DFT results

Task: estimate the r²SCAN+rVV10 result for Pd3Te8 [R-3, rhombohedral].
Answer: enthalpy of formation -0.25 eV/atom

Task: estimate the r²SCAN+rVV10 result for Na2Ag2PaTe4 [C2/m, monoclinic].
Answer: total magnetic moment per atom 0.00 μ_B/atom

Task: estimate the r2SCAN result for W2CoIr [P4/mmm].
Answer: magnitude of the Co spin magnetic moment with spin-orbit coupling 1.01 Bohr magnetons

Q: What does r2SCAN give for Sr2MgIn3Ga4 [P-4m2, tetragonal]?
A: The theoretical band gap is 0.00 eV.